Simulation summary

DFT-r2SCAN run on Zn5CdTe6 in P1, neutral vacancy on the Te sublattice (site 3 of 6), 24 atoms per supercell finished: average displacement of first-nearest-neighbor atoms away from the defect site = -0.024 Å, greatest distance moved by any host atom = 1.333 Å
HSE06@PBE run on ZnCdMg2O4 in P4mm, (110) slab, 11.1 Å thick layer finished: CBM depth below vacuum = 3.64 eV
PW91 run on GeSiO4 in C2221, (110) surface, 15.2 Å film finished: VBM depth below vacuum = 8.29 eV
DFT-PBEsol run on Hg2SnCdS4 in P4/mmm finished: theoretical electronic band gap = 0.00 eV
DFT-r2SCAN run on monoclinic silver monoxide, (001) slab, 10.7 Å thick layer finished: surface energy per unit area = 1.03 J/m^2
TPSS run on ordered Hf0.5Zr0.5O2 in Pc (remark: doubtful: it includes the strain energy of another functional's geometry) finished: E_mix (ref. HfO2 and ZrO2, both Pca21) = 0.384 meV atom⁻¹
GLLB-SC run on Zn3MgGe2Si2N8 in P1 finished: theoretical electronic band gap = 4.49 eV
DFT-PBE run on VNb2ScB4 in Amm2, (010) slab, 5.0 Å thick layer finished: electron work function = 3.79 eV
DFT-PBE run on δ-WN in P-6m2 finished: DOS within ~0.4 eV of EF = 0.528 states/eV per atom
DFT (LDA) run on theta-tantalum(III) nitride, (11-20) slab, 4.4 Å thick layer (remark: doubtful: it includes the strain energy of another functional's geometry) finished: surface energy per unit area = 3.95 J/m^2
DFT-PBEsol run on GaSc2N3, thin (10-10)-oriented layer, around 8 Å thick, {211} surface in the parent cubic setting finished: unit cell dimension a = 3.128 Å, b-axis length = 7.503 Å, average nearest-neighbor distance ⟨dNN⟩ = 2.018 Å, vertical distance between the top and bottom atoms = 7.044 Å
DFT-PBEsol run on Ga3NO3 in P63/m, (0001) surface, 6.2 Å film finished: theoretical minimum direct energy gap = 1.665 eV
DFT-PBEsol run on actinium dihydride in Fm-3m, substitutional F impurity at the H site, 1 out of 32 finished: energy of substitution = -4.52 eV
DFT-PBEsol run on Ag6AuPd in P4/mmm, neutral Pd-on-Au antisite defect, 32 atoms per supercell finished: DOS within ~0.4 eV of EF = 0.259 states/eV per atom
MACE-MPA-0 (machine-learned potential) run on Al8CuCoRu2 in P4/mmm, substitutional Fe impurity at the Ru site (next to 8 Al and 2 Co), 1 out of 8 finished: energy of substitution = 0.67 eV
DFT-PBEsol run on Al2AsSb in P3m1, (11-20) surface, 6.3 Å film finished: surface energy per unit area = 0.62 J/m^2